Computed values

Calculations on substitutional tantalum on the titanium site in ScHfTi2Sb2 in I4mm (substitution level 1/10) with r²SCAN yield a substitution energy of 0.47 eV.
With HSE06, we obtain for substitutional arsenic on the nitrogen site in Ba2NH in P-3m1 (substitution level 1/9) (remark: doubtful: it includes the strain energy of another functional's geometry) a substitution energy of -0.41 eV.